crystal; space group; functional; formation enthalpy [eV/atom]
ScB9N; R-3m; DFT-r2SCAN; -0.6